Computed values

When Be on Ga's site next to Hf on Ga's site in β-Ga2O3 [C2/m] (charge +1, spin 1/2, on the Ga site with 4 O at a mean 1.84 Å and the Ga site with 6 O at a mean 2.00 Å, about C1 symmetry, nucleus: Ga with 4 O at 1.83 to 1.88 Å, 3.35 Å from the atom with the most spin) is calculated with HSE06, the CQ(⁶⁹Ga) is 21.8 MHz, the η is 0.21 and the site spin magnetisation (Voronoi-cell integration) is 0.000 electrons. When antisite zinc on the gallium sublattice next to substitutional tin on the gallium site in InGaZnO4 [P2/m] (Ga and Zn ordered in rows, charge +1, spin 1/2, about C1 symmetry, nucleus: Ga with 5 O at 1.85 to 2.15 Å, 1.94 Å from the atom with the most spin) is calculated with HSE06, the CQ(⁶⁹Ga) is 19.3 MHz, the η is 0.85, the site spin magnetisation (Voronoi-cell integration) is -0.011 electrons, the site-projected net spin of s character (PAW sphere) is -0.004 electrons, the l = 1 component of the spin population in the atom's PAW sphere is -0.009 electrons and the integrated d spin density inside the atomic PAW sphere is -0.001 electrons. We ran r²SCAN on HSE06 geometries on Mn on Ga's site next to Si on Ga's site in wurtzite GaN [P63mc] (charge 0, spin 5/2, about Cs symmetry, nucleus: Ga with 4 N at 1.90 to 2.03 Å, 3.17 Å from the atom with the most spin, mean of 2 alike) and found that its CQ(⁶⁹Ga) is 16.4 MHz and its site spin magnetisation (Voronoi-cell integration) is 0.008 electrons. When Ga on In's site next to N on O's site in bixbyite In2O3 [Ia-3] (charge +3, spin 1, on the In site with 6 O at a mean 2.19 Å, about C1 symmetry, nucleus: Ga with 4 O at 1.89 to 1.97 Å and 1 N at 2.06 Å, part of the defect, 2.06 Å from the atom with the most spin) is calculated with HSE06 (remark: the ground state is unsure), the CQ(⁶⁹Ga) is 50.7 MHz, the η is 0.38, the site spin magnetisation (Voronoi-cell integration) is 0.044 electrons, the site-projected net spin of s character (PAW sphere) is 0.008 electrons, the l = 1 component of the spin population in the atom's PAW sphere is 0.030 electrons and the integrated d spin density inside the atomic PAW sphere is 0.015 electrons.